Simulation summary

Within r2SCAN, amorphous Ta36Si14N50 with one Ta atom replaced by V (mean over sites) (remark: not checked against measurements; a learned potential made the glass; only 1 site gave a value; sites were chosen for an easy hop of the host's atom) is found to have a binding energy of the solute–V_Ta pair at neighbouring sites (positive = bound) of -0.86 eV, a barrier to jump into a neighbouring Ta vacancy of 0.70 eV and a vacancy-hop activation energy relative to Ta self-diffusion (migration barrier difference minus binding energy) of 0.55 eV.
Within PBEsol on r2SCAN geometries, Ta-site In in amorphous Ta50Si20N30 (mean over sites) (remark: not checked against measurements; a learned potential made the glass; some hops differ from the host atom's; sites were chosen for an easy hop of the host's atom) is found to have a binding energy of the solute–V_Ta pair at neighbouring sites (positive = bound) of 0.66 eV.
Ta-site B in amorphous Ta4N5 (mean over sites) was studied in RPBE on r2SCAN geometries (remark: not checked against measurements; a learned potential made the glass; some hops differ from the host atom's; only 2 sites gave a value; sites were chosen for an easy hop of the host's atom), where its binding energy of the solute–V_Ta pair at neighbouring sites (positive = bound) equals -0.13 eV and its vacancy-hop activation energy relative to Ta self-diffusion (migration barrier difference minus binding energy) equals -0.24 eV.